{"compound": "4H-SiC (P63mc) with As on 2.08% of the C sites (1.0×10²¹ cm⁻³)", "system": "periodic array of neutral dopants, site beside 4 Si (hexagonal), at the undoped r2SCAN lattice, site symmetry 3m, no spin-orbit coupling", "method": "LAK on r²SCAN geometries", "remark": "not checked against measurements; another form is close in energy, and other methods may prefer it", "Ω_cell × rms electron–dopant matrix element M_kk′ for k and k′ 1.18 Å⁻¹ apart at 0.00 eV from the band edge [eV Å³]": 77}
{"compound": "the reactant complex of the gas-phase ligand exchange RhCp(CO)2 + Al(CH3)3 → Rh(CH3)(CO)2 + Al(CH3)2Cp", "system": "singlet", "method": "ωB97X-D3(BJ)", "molar entropy at 298 K and 1 bar referenced to the isolated reactants [J/(mol K)]": -194.3, "r(Rh–Al) for the extra bond linking the two reactants [Å]": 2.74, "MBO(Rh–Al) for the additional bond between reactants 1 and 2": 0.15, "q_Hirshfeld (first reactant fragment) [e]": 0.36}
{"compound": "an interstitial O2 molecule in amorphous In-Ga-Zn oxide (In:Ga:Zn = 2:1:1)", "system": "at a site beside a void where it rests at charge 0 as a triplet O2 molecule, with O bonded to no metal, and O bonded to Zn at 2.49 Å", "method": "DD-PBE0", "remark": "a learned potential made the glass; not checked against measurements, and a related check on crystals missed; one site in one model", "(0/-) level's depth below the conduction band minimum [eV]": 0.78}
{"compound": "methylated amorphous SiO2 with 2.8 × 10¹⁴ Si-CH3/cm² and 1.4 × 10¹⁴ OH/cm² (SiOCH model)", "system": "reaction O-H* + RuCpEt(CO)2 → O-RuEt(CO)2* + CpH (RuCpEt(CO)2 = dicarbonyl(cyclopentadienyl)(ethyl)ruthenium) at a full inhibitor layer of (dimethylamino)trimethylsilane (bound by SiMe3(NMe2) + H* → SiC3H9* + C2H7N; 0.7 per nm²), 1.45 nm² cell, gas at 10 Pa", "method": "transition-state theory on optB88-vdW//r²SCAN+rVV10", "remark": "not checked against measurements; one patch of a glass that a learned potential made; the slab may have a lower form; with estimated vibrations", "log₁₀ of the net reaction rate per surface site (s⁻¹) at 150 °C, side reactions ignored": -10.9, "log₁₀ of the net reaction rate per surface site (s⁻¹) at 250 °C, side reactions ignored": -8.5, "log₁₀ of the net reaction rate per surface site (s⁻¹) at 350 °C, side reactions ignored": -7.3}
{"compound": "amorphous In-Ga-Zn oxide (In:Ga:Zn = 1:3:2)", "system": "Ga atom (bonded to 4 O; to 5 O without the defect; 2.34 Å from the defect) at interstitial H (charge -1; as a hydroxyl; nearest metals Ga at 2.3 Å, Zn at 2.6 Å, Ga at 2.7 Å, Zn at 2.9 Å and Zn at 3.3 Å)", "method": "LAK on r²SCAN geometries", "remark": "such values missed their lab check; a learned potential made the glass; metals trap two of the electrons, and in HSE06 such forms are almost never as stable as charge +1", "C_Q(⁷¹Ga) [MHz]": 28.5}
{"compound": "Ru", "space_group": "#194", "system": "copper as a solute on the (0001) face, unreconstructed, with the A step (close-packed, with a square microfacet), on the vicinal (01-19) surface with terraces 10.5 Å wide on average, between A and B steps in turn, one Cu per 8.1 Å of step, relative to Cu in place of a top-layer Ru atom in the terrace's middle", "method": "r²SCAN+rVV10 on rescaled PBEsol geometries", "remark": "not checked against measurements", "substitutional site energy at a step-edge Ru position [eV]": -0.37, "relative energy of the solute on a first-layer Ru lattice site at the base of the step [eV]": 0.32, "site energy E_site as an adatom attached to the step edge (bulk reference for the extra host Ru atom) [eV]": -0.23, "E_site (solute adatom on the terrace, μ_Ru = E_bulk per atom) [eV]": 0.65}
{"compound": "an isolated pair of neutral Y and Cs atoms", "system": "lowest electronic state found, spin-unrestricted", "method": "scalar-relativistic r²SCAN", "expectation value of S² at a separation of 0.8 Å": 0.00, "expectation value of S² at a separation of 0.9 Å": 0.00, "expectation value of S² at a separation of 1 Å": 2.01, "expectation value of S² at a separation of 1.1 Å": 2.01, "expectation value of S² at a separation of 1.2 Å": 0.00, "expectation value of S² at a separation of 1.3 Å": 2.01}
{"compound": "2H-WS2 (P63/mmc) doped on the W site to Ta/(Ta + W) = 12.5% (2.3×10²¹ cm⁻³)", "system": "bulk layered crystal, periodic array of neutral dopants, at the undoped r2SCAN+rVV10 lattice, no spin-orbit coupling", "method": "r²SCAN on r²SCAN+rVV10 geometries", "remark": "the same calculation in HSE06 missed its lab check", "rigid-band c-axis hole optical mass of the dopant-free host at the same carrier concentration [m_0]": 1.12, "rigid-band in-plane (⊥ c) optical effective mass of the undoped host at the same hole density [m_0]": 0.761}